DFT results

Calculations on niningerite (MgS) with DFT (PBEsol) yield a birefringence (extraordinary less ordinary index) of 0.000. With DFT (PBEsol), we obtain for Li4SeS (space group R-3m) (1 + 1 superlattice) a birefringence (extraordinary less ordinary index) of -0.004. Calculations on CsK3Cl4 (space group Pm-3m) with DFT (PBEsol) yield a birefringence (extraordinary less ordinary index) of 0.000. With DFT (PBEsol), we obtain for Al4As3P (space group P-43m) a birefringence (extraordinary less ordinary index) of 0.000. Calculations on Rb4BrCl3 (space group Pm-3m) with DFT (PBEsol) yield a birefringence (extraordinary less ordinary index) of 0.000. With DFT-LDA, we obtain for Al4Sb3As (space group P-43m) a birefringence (extraordinary less ordinary index) of 0.000. Calculations on MgO (space group Fm-3m) with DFT (PBEsol) yield a birefringence (extraordinary less ordinary index) of 0.000. Calculations on B1 BaS (pressure: 0.5 GPa) with DFT (PBEsol) yield a birefringence (extraordinary less ordinary index) of 0.000.